compound, symmetry, theory, attenuation length at a wavelength of 30.4 nm from time-dependent DFT [nm], attenuation length at a wavelength of 58.4 nm from time-dependent DFT [nm], TD-DFT reflectivity R at λ = 30.4 nm [%], TD-DFT reflectivity R at λ = 58.4 nm [%]
Si3C, P-4m2, DFT (r2SCAN), 105.9, 31.9, 0.35, 11.9